With MS-B86bl, we obtain for orthorhombic MnFe₂Si₃ (space group Cmmm, orthorhombic) a net magnetization of 0.77 Bohr magnetons per atom.
With EV93, we obtain for trigonal K₂BaMnV₂O₈ (space group P3̄m1, trigonal) ((112̄0) plane strained biaxially by +1%) a net magnetization of 0.36 Bohr magnetons per atom.
With HSE06, we obtain for 1T-manganese ditelluride a net magnetization of 1.06 Bohr magnetons per atom.
Calculations on trigonal Cs₂NaMnH₆ (space group P3̄m1, trigonal) (under biaxial strain of +3% in the (0001) plane, other dimensions fixed) with AM05 yield a net magnetization of 0.20 Bohr magnetons per atom.